DFT results

O-deficient orthorhombic Pca2_1 Hf₀.₅Zr₀.₅O₂ with uncompensated vacancies on 1.56% of the O sites, (001) film at 0% biaxial strain, one quasi-random Hf16Zr16O63 cell, lowest unconstrained path found for polarization reversal in 32 formula units by r2SCAN meta-GGA (remark: not checked against measurements; a path that begins at a vacancy wasn't tried) -> polarization switching barrier 36.7 meV per formula unit
Pca2₁ HfO₂ with 6.25% Sr on cation sites, compensated by vacancies on 3.12% of O sites, (001) film at 0% biaxial strain, one quasi-random Hf30Sr2O62 cell, uniform polarization reversal with the polar and spacer layers swapping roles by r²SCAN+rVV10 (remark: not checked against measurements) -> polarization switching barrier 75.9 meV per formula unit, relative energy of the reversed state (initial state = 0, dopants not redistributed) 56.4 meV per formula unit, spontaneous polarization Ps (half the switched charge along c) 46.3 μC cm⁻²
La,P-codoped polar orthorhombic HfO₂ (Pca2₁) with 3.12% La and 3.12% P on the cation sites, stress-free, one quasi-random Hf30LaPO64 cell, uniform polarization reversal through the tetragonal structure by DFT-LDA (remark: not checked against measurements; the tetragonal structure is distorted) -> polarization switching barrier 35.2 meV per formula unit, relative energy of the reversed state (initial state = 0, dopants not redistributed) -11.4 meV per formula unit, spontaneous polarization Ps (half the switched charge along c) 49.4 μC cm⁻²
Y,W-codoped polar orthorhombic Hf₀.₅Zr₀.₅O₂ (Pca2₁) with 12.5% Y and 6.25% W on the cation sites, stress-free, one quasi-random Hf13Zr13Y4W2O64 cell, lowest unconstrained path found for polarization reversal in 32 formula units by HSE06 on r²SCAN+rVV10 geometries (remark: not checked against measurements) -> polarization switching barrier 10.2 meV per formula unit
wurtzite Al₀.₇₅Sc₀.₂₅N alloyed with Mg and Zr at 4.17% and 4.17% of the cation sites, respectively, stress-free, one quasi-random Al32Sc12Zr2Mg2N48 cell, uniform polarization reversal through the layered hexagonal structure by HSE06 on r²SCAN+rVV10 geometries (remark: not checked against measurements) -> polarization switching barrier 86.4 meV per formula unit
polar orthorhombic (Pca21) ZrO2 with La on 6.25% of the cation sites and compensating vacancies on 1.56% of the O sites, (111) film at -2% biaxial strain, one quasi-random Zr30La2O63 cell, uniform polarization reversal with oxygen crossing the cation planes, through Pbcm by DFT (PBEsol) (remark: not checked against measurements) -> polarization switching barrier 117.3 meV per formula unit, relative energy of the reversed state (initial state = 0, dopants not redistributed) 11.2 meV per formula unit, spontaneous polarization Ps (half the switched charge along c) 64.9 μC cm⁻²
polar Pca2₁ phase of HfO₂ with 12.5 cat.% Ce, (001) film at 0% biaxial strain, one quasi-random Hf28Ce4O64 cell, uniform polarization reversal with the polar and spacer layers swapping roles by r²SCAN+rVV10 (remark: not checked against measurements) -> polarization switching barrier 62.6 meV per formula unit, relative energy of the reversed state (initial state = 0, dopants not redistributed) 6.4 meV per formula unit, spontaneous polarization Ps (half the switched charge along c) 48.7 μC cm⁻²
Sr,W-codoped polar orthorhombic Hf₀.₅Zr₀.₅O₂ (Pca2₁) with 3.12% Sr and 3.12% W on the cation sites, stress-free, one quasi-random Hf15Zr15SrWO64 cell, uniform polarization reversal with oxygen crossing the cation planes, through Pbcm by DFT (PBEsol) (remark: not checked against measurements) -> polarization switching barrier 144.0 meV per formula unit, relative energy of the reversed state (initial state = 0, dopants not redistributed) 1.9 meV per formula unit, spontaneous polarization Ps (half the switched charge along c) 67.6 μC cm⁻²
Pca2₁ Hf₀.₅Zr₀.₅O₂ with 6.25% Mg on cation sites, compensated by vacancies on 3.12% of O sites, (001) film at -2% biaxial strain, one quasi-random Hf15Zr15Mg2O62 cell, lowest unconstrained path found for polarization reversal in 32 formula units by DFT (PBEsol) (remark: not checked against measurements) -> polarization switching barrier 24.4 meV per formula unit
polar orthorhombic (Pca21) Hf0.5Zr0.5O2 with Er on 6.25% of the cation sites and compensating vacancies on 1.56% of the O sites, (111) film at -2% biaxial strain, one quasi-random Hf15Zr15Er2O63 cell, uniform polarization reversal with oxygen crossing the cation planes, through Pbcm by DFT (PBEsol) (remark: not checked against measurements) -> polarization switching barrier 137.4 meV per formula unit, relative energy of the reversed state (initial state = 0, dopants not redistributed) 9.2 meV per formula unit, spontaneous polarization Ps (half the switched charge along c) 65.4 μC cm⁻²
Ge,Sn-codoped polar orthorhombic ZrO₂ (Pca2₁) with 6.25% Ge and 6.25% Sn on the cation sites, stress-free, one quasi-random Zr28Ge2Sn2O64 cell, uniform polarization reversal through the tetragonal structure by DFT (PBEsol) (remark: not checked against measurements) -> polarization switching barrier 18.2 meV per formula unit, relative energy of the reversed state (initial state = 0, dopants not redistributed) 6.5 meV per formula unit, spontaneous polarization Ps (half the switched charge along c) 41.5 μC cm⁻²
Pca2₁ Hf₀.₅Zr₀.₅O₂ with 6.25% Ba on cation sites, compensated by vacancies on 3.12% of O sites, (001) film at 0% biaxial strain, one quasi-random Hf15Zr15Ba2O62 cell, uniform polarization reversal with oxygen crossing the cation planes, through Pbcm by HSE06 on r²SCAN+rVV10 geometries (remark: not checked against measurements) -> polarization switching barrier 149.2 meV per formula unit
Pca2₁ HfO₂ with 6.25% Er on cation sites, compensated by vacancies on 1.56% of O sites, (111) film at -2% biaxial strain, one quasi-random Hf30Er2O63 cell, uniform polarization reversal through the tetragonal structure by r²SCAN+rVV10 (remark: not checked against measurements) -> polarization switching barrier 56.8 meV per formula unit, relative energy of the reversed state (initial state = 0, dopants not redistributed) 18.2 meV per formula unit, spontaneous polarization Ps (half the switched charge along c) 52.7 μC cm⁻², OOP spontaneous polarization 31.4 μC cm⁻²
Y,Mo-codoped polar orthorhombic Hf₀.₅Zr₀.₅O₂ (Pca2₁) with 12.5% Y and 6.25% Mo on the cation sites, stress-free, one quasi-random Hf13Zr13Y4Mo2O64 cell, uniform polarization reversal through the tetragonal structure by r2SCAN meta-GGA (remark: not checked against measurements; the tetragonal structure is distorted) -> polarization switching barrier 22.5 meV per formula unit, relative energy of the reversed state (initial state = 0, dopants not redistributed) 1.6 meV per formula unit, spontaneous polarization Ps (half the switched charge along c) 42.8 μC cm⁻²
Pca2₁ ZrO₂ with 6.25% Eu on cation sites, compensated by vacancies on 1.56% of O sites, stress-free, one quasi-random Zr30Eu2O63 cell, uniform polarization reversal through the tetragonal structure by r2SCAN meta-GGA (remark: not checked against measurements) -> polarization switching barrier 27.6 meV per formula unit, relative energy of the reversed state (initial state = 0, dopants not redistributed) 16.6 meV per formula unit, spontaneous polarization Ps (half the switched charge along c) 45.7 μC cm⁻²
wurtzite AlN alloyed with Li and P at 12.5% and 12.5% of the cation sites, respectively, stress-free, one quasi-random Al36Li6P6N48 cell, uniform polarization reversal through the layered hexagonal structure by DFT (PBEsol) (remark: not checked against measurements) -> polarization switching barrier 118.0 meV per formula unit, relative energy of the reversed state (initial state = 0, dopants not redistributed) -50.7 meV per formula unit, spontaneous polarization Ps (half the switched charge along c) 129.6 μC cm⁻²
Pca2₁ HfO₂ with 12.5% Gd on cation sites, compensated by vacancies on 3.12% of O sites, (001) film at +2% biaxial strain, one quasi-random Hf28Gd4O62 cell, lowest unconstrained path found for polarization reversal in 32 formula units by DFT (PBEsol) (remark: not checked against measurements) -> polarization switching barrier 34.7 meV per formula unit
wurtzite AlN doped with 33.3% Y on the cation sites, (0001) film at -2% biaxial strain, one quasi-random Al32Y16N48 cell, lowest unconstrained path found for polarization reversal in 48 formula units by r²SCAN+rVV10 (remark: not checked against measurements) -> polarization switching barrier 26.2 meV per formula unit
polar orthorhombic (Pca21) ZrO2 with Ho on 6.25% of the cation sites and compensating vacancies on 1.56% of the O sites, stress-free, one quasi-random Zr30Ho2O63 cell, uniform polarization reversal through the tetragonal structure by DFT (PBEsol) (remark: not checked against measurements) -> polarization switching barrier 30.4 meV per formula unit, relative energy of the reversed state (initial state = 0, dopants not redistributed) 12.8 meV per formula unit, spontaneous polarization Ps (half the switched charge along c) 48.9 μC cm⁻²
polar o-phase ZrO₂ (Pca21, No. 29) with anion-site fractions of 3.12% N and 3.12% H, stress-free, Zr32O60N2H2 cell, lowest unconstrained path found for polarization reversal in 32 formula units by r2SCAN meta-GGA (remark: not checked against measurements; its saddle is one of uniform reversal) -> polarization switching barrier 34.5 meV per formula unit
wurtzite GaN with Li on 12.5% of the cation sites and Ta on 12.5% of the cation sites, stress-free, one quasi-random Ga36Li6Ta6N48 cell, uniform polarization reversal through the layered hexagonal structure by DFT-LDA (remark: not checked against measurements) -> polarization switching barrier 201.2 meV per formula unit, relative energy of the reversed state (initial state = 0, dopants not redistributed) -14.4 meV per formula unit, spontaneous polarization Ps (half the switched charge along c) 117.7 μC cm⁻²
Pca2₁ HfO₂ with 6.25% Ho on cation sites, compensated by vacancies on 1.56% of O sites, stress-free, one quasi-random Hf30Ho2O63 cell, uniform polarization reversal through the tetragonal structure by DFT-LDA (remark: not checked against measurements; the tetragonal structure is distorted) -> polarization switching barrier 60.6 meV per formula unit, relative energy of the reversed state (initial state = 0, dopants not redistributed) 15.7 meV per formula unit, spontaneous polarization Ps (half the switched charge along c) 51.9 μC cm⁻²
Pca2₁ HfO₂ with 6.25% Ca on cation sites, compensated by vacancies on 3.12% of O sites, (001) film at -2% biaxial strain, one quasi-random Hf30Ca2O62 cell, uniform polarization reversal with oxygen crossing the cation planes, through Pbcm by DFT (PBEsol) (remark: not checked against measurements) -> polarization switching barrier 131.6 meV per formula unit, relative energy of the reversed state (initial state = 0, dopants not redistributed) -0.1 meV per formula unit, spontaneous polarization Ps (half the switched charge along c) 64.0 μC cm⁻²
Y,Nb-codoped polar orthorhombic HfO₂ (Pca2₁) with 6.25% Y and 6.25% Nb on the cation sites, (001) film at -2% biaxial strain, one quasi-random Hf28Y2Nb2O64 cell, lowest unconstrained path found for polarization reversal in 32 formula units by DFT (PBEsol) (remark: not checked against measurements; the path passes a structure below both polar states) -> polarization switching barrier 29.1 meV per formula unit